Computed values

DFT-PBEsol run on HgSSnTe (R3m) finished: energy of formation = -0.23 eV per atom
DFT-r2SCAN run on O6PtSrTe (P312) finished: calculated smallest direct gap = 2.719 eV
DFT (LDA) run on carbon diselenide (CSe2) (Cmce), at 3 GPa finished: hole mass (harmonic mean over directions) = 0.421 m_e
DFT-PBEsol run on FeNi5Al intermetallic (P4/mmm) (remark: not the ground state) finished: energy of formation = -0.02 eV per atom